NiSi<sub>2</sub> (nickel disilicide) [Fm-3m, cubic] (fluorite structure, (001)[110] shear, other stress components relaxed) was studied in r²SCAN, where its lowest phonon frequency (over a small supercell's wavevectors without the translations, negative if imaginary, at 24.5% shear strain) equals 2.10 THz. Nb (niobium) [Im-3m, cubic] (under uniaxial tension along [111], all other stress components relaxed) was studied in r²SCAN, where its lowest phonon frequency (over a small supercell's wavevectors without the translations, negative if imaginary, at 20% tensile strain) equals 2.48 THz and its lowest phonon frequency (over a small supercell's wavevectors without the translations, negative if imaginary, at 27.5% tensile strain) equals 1.59 THz. Al<sub>3</sub>Sc (scandium trialuminide) [Pm-3m, cubic] (L1₂, sheared along [-1-12] on (111), normal and other shear stresses relaxed) was studied in r²SCAN (remark: past the first instability in r2SCAN), where its lowest phonon frequency (over a small supercell's wavevectors without the translations, negative if imaginary, at 21% shear strain) equals -1.70 THz, its lowest phonon frequency (over a small supercell's wavevectors without the translations, negative if imaginary, at 24.5% shear strain) equals -2.63 THz and its lowest phonon frequency (over a small supercell's wavevectors without the translations, negative if imaginary, at 28% shear strain) equals -3.21 THz. Within r²SCAN, TiN [Fm-3m] (in shear on (111) along [1-10], other stresses relaxed) is found to have a lowest phonon frequency (over a small supercell's wavevectors without the translations, negative if imaginary, at 14% shear strain) of 1.86 THz and a lowest phonon frequency (over a small supercell's wavevectors without the translations, negative if imaginary, at 17.5% shear strain) of 0.51 THz. GeTe (germanium telluride) [R3m, rhombohedral] (polar rhombohedral structure, in uniaxial strain normal to (11-20), lateral lattice held) was studied in r²SCAN, where its lowest phonon frequency (over a small supercell's wavevectors without the translations, negative if imaginary, at 3% tensile strain) equals 1.51 THz. Within r²SCAN, FeAl (iron monoaluminide) [Pm-3m, cubic] (under uniaxial tension along [110], all other stress components relaxed) (remark: a lower, probably false magnetic state was set aside; run without spin, though a magnetic state lies lower at the highest stress; past the first instability in r2SCAN) is found to have a lowest phonon frequency (over a small supercell's wavevectors without the translations, negative if imaginary, at 7.5% tensile strain) of -0.81 THz, a lowest phonon frequency (over a small supercell's wavevectors without the translations, negative if imaginary, at 10% tensile strain) of -2.01 THz, a lowest phonon frequency (over a small supercell's wavevectors without the translations, negative if imaginary, at 15% tensile strain) of -2.80 THz and a lowest phonon frequency (over a small supercell's wavevectors without the translations, negative if imaginary, at 22.5% tensile strain) of -3.54 THz. Within r²SCAN, ZrN (zirconium nitride) [Fm-3m, cubic] (under equibiaxial tensile strain in the (111) plane, relaxed along the normal) (remark: past the first instability in r2SCAN) is found to have a lowest phonon frequency (over a small supercell's wavevectors without the translations, negative if imaginary, at 12% biaxial strain) of -1.04 THz, a lowest phonon frequency (over a small supercell's wavevectors without the translations, negative if imaginary, at 14% biaxial strain) of -1.92 THz and a lowest phonon frequency (over a small supercell's wavevectors without the translations, negative if imaginary, at 16% biaxial strain) of -2.56 THz.